First-principles data

With HSE, we obtain for the (101) surface of Co2NiAl3 (space group P4/mmm) (10.7 Å film) (remark: doubtful: it includes the strain energy of another functional's geometry) a surface energy of 2.7 J/m².
With PET-OMat-S (machine-learned potential), we obtain for the (10-10) surface of In2GaP2As (space group P-3m1) (9.9 Å film) a surface energy of 0.1 J/m².
With r²SCAN, we obtain for the Mg₂Pd₂Ga₃ (001) surface (space group C2/m, No. 12) (6.2 Å thick film) a surface energy of 1.4 J/m².
With PET-OMat-S (machine-learned potential), we obtain for the Zr₄GeC₂As (112̄0) surface (space group P6̄m2, No. 187) (8.4 Å thick film) a surface energy of 1.8 J/m².
Calculations on the Ta₂WMo₆ (100) surface (space group C2/m, No. 12) (12.2 Å thick film) with PET-OMAD-S (machine-learned potential) yield a surface energy of 3.3 J/m².
Calculations on the Mg₈In₃ (100) surface (space group C2/m, No. 12) (9.6 Å thick film) with r²SCAN yield a surface energy of 0.8 J/m².
With r²SCAN, we obtain for the MgCuP (001) surface (space group P4/nmm, No. 129) (18.3 Å thick film) a surface energy of 0.8 J/m².
Calculations on the MgScRhPd (110) surface (space group F4̄3m, No. 216) (8.9 Å thick film) with r²SCAN yield a surface energy of 1.5 J/m².
Calculations on the (100) surface of MoIr5 (space group C2/m) (12.2 Å film) with GGA-PBEsol yield a surface energy of 3.3 J/m².
Calculations on the BaGaTaO₅ (110) surface (space group C2/c, No. 15) (10.7 Å thick film) with GGA-PBEsol yield a surface energy of 0.7 J/m².
Calculations on the Nb₃B₄ (100) surface (space group Immm, No. 71) (7.8 Å thick film) with GGA-PBEsol yield a surface energy of 3.5 J/m².
With PET-OMat-S (machine-learned potential), we obtain for the (100) surface of K2CdGeSe4 (space group I-4) (3.8 Å film) a surface energy of 0.2 J/m².
Calculations on the Sc₃Pt₂Sn₃ (101̄0) surface (space group P6̄2m, No. 189) (12.8 Å thick film) with SOGGA (remark: doubtful: it includes the strain energy of another functional's geometry) yield a surface energy of 1.6 J/m².
With HSE, we obtain for the Zn₅Se₃Te₂ (112̄0) surface (space group R3m, No. 160) (8.2 Å thick film) a surface energy of 0.3 J/m².
Calculations on the (110) surface of Nb2Ti3C5 (space group C2/m) (8.7 Å film) with GGA-PBEsol yield a surface energy of 3.8 J/m².
Calculations on the Ba₂Zn₂O₂SeTe (112̄0) surface (space group P3m1, No. 156) (8.4 Å thick film) with GGA-PBEsol yield a surface energy of 0.4 J/m².
With r²SCAN, we obtain for the Pt₂GeBi (010) surface (space group Pbcm, No. 57) (10.9 Å thick film) a surface energy of 0.7 J/m².
With GGA-PBEsol, we obtain for the Bi₂InSbTe₆ (010) surface (space group Imm2, No. 44) (12.7 Å thick film) (remark: doubtful: the cells may differ in a second way, such as a distortion that only some of them made, so their differences needn't come from the stated change) a surface energy of 0.2 J/m².
With r²SCAN, we obtain for the Cs₃BP₂ (110) surface (space group C2/c, No. 15) (19.8 Å thick film) a surface energy of 0.2 J/m².
Calculations on the (100) surface of Zr2TaSi2 (space group P4/mbm) (10.2 Å film) with GGA-PBEsol yield a surface energy of 2.8 J/m².
Calculations on the Ta₂MoSi₂ (100) surface (space group P4/mbm, No. 127) (9.8 Å thick film) with N12 (remark: doubtful: it includes the strain energy of another functional's geometry) yield a surface energy of 2.9 J/m².
With GGA-PBEsol, we obtain for the (110) surface of Hf5Se4 (space group I4/m) (21.9 Å film) a surface energy of 0.7 J/m².
Calculations on the K₂MgGeS₄ (100) surface (space group C2, No. 5) (7.1 Å thick film) with GGA-PBEsol yield a surface energy of 0.1 J/m².
With HSE, we obtain for the TiV₅ (110) surface (space group C2/m, No. 12) (7.3 Å thick film) (remark: doubtful: it includes the strain energy of another functional's geometry) a surface energy of 2.4 J/m².